DFT results

PBEsol predicts that BeSc2SiN4 (I-42m) has a V/N of 11.3 Å³/atom.

mTASK predicts that Sb₄Se₃Te₃ (R3̄m) has a conduction-band effective mass of 0.18 m_e.